Computed values

Calculations on Ga–As bond oxidation in Ga(OH)2(H2O)-AsH2 (GaAs cluster model) by aqueous H2O2 (6 further explicit waters, etchant at 1 mol/L, multistep oxidation) with r2SCAN-D4/SMD//B3LYP-D4 (remark: this method missed its lab check; the metal has fewer neighbors than in many solids, so may react far more easily than its film; the metal may hold too few waters; ωB97M-V's barriers on metals are below measured ones) yield an overall free-energy barrier ΔG‡ (25 °C, largest climb from the reactants or any earlier minimum) of 54.7 kJ mol⁻¹ and a log10(k_Eyring/s⁻¹) per bond at 25 °C with 1 mol/L etchant of 3.2.
With RPBE//r2SCAN+rVV10, we obtain for the reaction O-H* + GeI4 → O-GeI3* + HI (first ligand exchange) on hydroxylated monoclinic HfO2(-111), with 2.3 terminal OH and 2.3 bridging OH per nm² (1.31 nm² cell) (remark: not checked against measurements) an energy of adsorption of the unreacted species (exothermic taken as negative) of 0.44 eV, an overall reaction energy ΔE (isolated reactants → isolated products) of 0.73 eV, a ΔE from infinitely separated reactants to infinitely separated products for the best of the sites tested of 0.64 eV, an energy of reaction with all products still adsorbed, relative to the isolated reactants of 0.85 eV and a desorption energy of the gas-phase product of -0.12 eV.
With PBEsol on HSE06 geometries, we obtain for N on O's site next to Y on Ti's site in anatase TiO2 [I41/amd] (charge +1, spin 1/2, about Cs symmetry, nucleus: N with 1 O at 1.34 Å, 2 Ti at 1.98 to 2.13 Å and 1 Y at 2.42 Å, part of the defect and with the most spin) an isotropic hyperfine parameter A_iso of ¹⁴N of 13.3 MHz, an axial part b of the ¹⁴N hyperfine interaction (A∥ = a_iso + 2b) of 31.0 MHz and an atomic spin population (Voronoi partitioning) of 0.611 electrons.
Calculations on the aqueous conversion of [Mn(C6H4O2)2(H2O)]²⁻ (distorted trigonal bipyramidal, sextet, ligand bound by 4 phenolic O) to [Mn(C6H4O2)2]²⁻ (tetrahedral, sextet, ligand bound by 4 phenolic O) (balanced by liquid water; ligand, in any protonation state: catecholate) with r2SCAN-D4/SMD//B3LYP-D4 with no outer waters (remark: not checked against measurements) yield a ΔG°(25 °C) of -4.2 kJ mol⁻¹.
With DFT-r2SCAN, we obtain for an O atom (bonded to 2 Ga and 1 Zn; 3.87 Å from the defect) at interstitial H (charge +1; as a hydroxyl; nearest metals Ga at 2.3 Å, Zn at 2.6 Å, Zn at 2.6 Å, Ga at 3.1 Å and Zn at 3.1 Å) in amorphous Ga-Zn mixed oxide with a molar Ga-to-Zn ratio of 2:1 (remark: such values missed their lab check; a learned potential made the glass) an oxygen-17 quadrupolar coupling C_Q of 5.21 MHz and an asymmetry parameter of the nuclear quadrupole interaction of 0.42.
Calculations on Hf_Al in ordered Ga0.75Al0.25P [P-43m, No. 215] (an ordered alloy) with r2SCAN with HSE06 band edges (remark: this method missed its lab check) yield a max. stable charge state q of 1 e and a lowest thermodynamically stable charge state of -1 e.
With DD-PBE0 on HSE06 geometries, we obtain for a Si_C-C_i pair in diamond (carbon) (charge +1, spin 1/2, about Cs symmetry) a total net spin on carbon atoms of 0.97 electrons and a total net spin on silicon atoms of 0.03 electrons.
Calculations on a shorted capacitor of wurtzite Al0.67Sc0.33N (0001) between Mo(110) electrodes (8 cation planes thick, ordered alloy with zigzag chains of the rarer cation, bcc Mo strained to fit the film, abrupt single-domain model, with 1/3 N removed and 1/3 O added for each outermost cation at its top interface, polarized toward the top interface) with LDA on r2SCAN+rVV10 geometries (remark: the same calculation in HSE06 missed its lab check) yield an electron SBH at the interface on the tail side of the polarization vector of 0.75 eV, a φBn at the interface where P points from the film into the electrode of 0.59 eV, a hole Schottky barrier height with polarization pointing away from the interface of 1.99 eV and a p-type SBH (polarization into the interface) of 2.15 eV.
With ωB97M-V//r2SCAN+rVV10, we obtain for the reaction C(CH3)3* → H* + CH2C(CH3)2(g) (β-hydride elimination; the group's β H atom goes to the Ge atom that bore the alkyl) at the two atoms of one dimer (Ge-C(CH3)3 and Ge-H) on otherwise hydrogen-covered germanium (001)-(2×1) surface (2.56 nm² cell) (remark: not checked against measurements) a net reaction energy to the desorbed, separated products of 1.42 eV.
Calculations on an Al_B-N_B pair in hexagonal boron nitride (at the measured lattice, charge +1, spin 1/2, about C1 symmetry, nucleus: Al with 4 N at 1.74 to 2.04 Å, part of the defect, 2.75 Å from the atom with the most spin) with DD-PBE0 on HSE06 geometries (remark: the sign means little, as η is near 1) yield an aluminum-27 nuclear quadrupole coupling eQV_zz/h of 13.1 MHz.
Calculations on random substitution of iridium by germanium in Ir (iridium) [Fm-3m, No. 225] (5.8 per 100 lattice sites) with DFT-PBEsol yield a d_min(Ge–Ge) of 2.91 Å, a d_min(Ge–Ir) of 2.57 Å and a d_min(Ir–Ir) of 2.65 Å.
With CCSD(T)//ωB97X-D3(BJ), we obtain for the gas-phase reaction WOCl4 + PH3 → WO(PH2)Cl3 + HCl (remark: the same calculation in ωB97M-V missed its lab check on transition metals' reaction enthalpies) a ΔH of reaction at 298 K of 52.0 kJ mol⁻¹.
Calculations on H_i defect in amorphous In-Sn-Zn oxide, cation ratio In:Sn:Zn = 3:1:2 with HSE06 (relaxed in HSE06) (remark: a learned potential made the glass; the activation energy is too high, to judge by measurements on In-Ga-Zn oxides) yield a standard deviation over samples of the long-range migration barrier from the deepest site, charge +1 of 0.08 eV.
Calculations on the ligand-exchange pathway from Hf(CH3)Cl3 + Al(CH3)3 to Hf(CH3)2Cl2 + Al(CH3)2Cl in the gas phase with collision-limit rate theory on ωB97M-V//ωB97X-D3(BJ) (remark: not checked against measurements; no saddle was found, and the real rate may be far lower) yield a log10 of an upper limit on the reaction probability per collision at 100 °C in the high-pressure limit of -2.4, a log10 of an upper limit on the reaction probability per collision at 200 °C in the high-pressure limit of -1.7, a log10 of an upper limit on the reaction probability per collision at 300 °C in the high-pressure limit of -1.3 and a log10 of an upper limit on the reaction probability per collision at 400 °C in the high-pressure limit of -1.0.
Calculations on Ag_Ta in ferroelectric lithium tantalate with DD-RSH-CAM yield a distance between Ag and its nearest neighbor O in the -4 charge state of 2.20 Å and an Ag dopant offset from the lattice site at q = -4 of 0.19 Å.
With DD-PBE0 on HSE06 geometries, we obtain for Zn on Si's site next to interstitial Ni in diamond cubic Si [Fd-3m] (charge 0, spin 1, about C3v symmetry, nucleus: Si with 4 Si at 2.35 to 2.37 Å, 4.3 Å from the atom with the most spin, mean of 6 alike) (remark: the ground state is unsure) an atomic spin population (Voronoi partitioning) of 0.026 electrons.